[r2SCAN] Nb_Ti-doped cubic SrTiO3 (Pm-3m) at 3.7% Ti-site occupancy (6.2×10^20 cm^-3), neutral dopants on a regular lattice, r2SCAN cell of the dopant-free crystal (remark: not checked against measurements; forms that distort the whole host were lower): mean linear lattice strain if the cell were freed = 0.132 %, linear lattice strain per dopant density = 2.12 Å³, calculated change in the band gap from the dopants' lattice strain alone = -0.009 eV
[r2SCAN] carbon-doped AlSb (F-43m) with a dopant concentration of 5.4×10²⁰ atoms/cm³ (3.12% of the antimony replaced), periodically arranged neutral dopants, cell fixed to the undoped r2SCAN+rVV10 one (remark: not checked against measurements): mean linear lattice strain if the cell were freed = -0.888 %, linear lattice strain per dopant density = -16.60 Å³, calculated change in the band gap from the dopants' lattice strain alone = -0.037 eV
[r2SCAN] GaAs (F-43m) with B on 3.12% of the Ga sites (6.9×10²⁰ cm⁻³), periodic array of neutral dopants, at the undoped r2SCAN lattice: mean linear lattice strain if the cell were freed = -0.481 %, linear lattice strain per dopant density = -7.00 Å³
[r2SCAN] antimony-doped GaAs (F-43m) with a dopant concentration of 3.4×10²⁰ atoms/cm³ (1.56% of the arsenic replaced), neutral dopants on a regular lattice, r2SCAN cell of the dopant-free crystal: mean linear lattice strain if the cell were freed = 0.132 %, linear lattice strain per dopant density = 3.83 Å³